First-principles data

Ti3Rh2NiGaAl2 (Amm2) | DFT (PBEsol) (remark: doubtful: the average over energy may be far from the value at the Fermi level itself, and can even change the other way) | density of states within about 0.4 eV of the Fermi level: 0.573 states/eV per atom
MoRh3Zn2 intermetallic (P4/mmm, tetragonal), (1 0 1) slab, 5.4 Å slab | r²SCAN+SOC | work function: 4.2 eV
GaIn2Te2Se (I4mm, tetragonal) | MS1 | density of states within about 0.4 eV of the Fermi level: 0.418 states/eV per atom
Cu3SbS4 (Pmn21), Bi substituting for S (site 3 of 3), 1 in 16 | r2SCAN meta-GGA | density of states within about 0.4 eV of the Fermi level: 0.386 states/eV per atom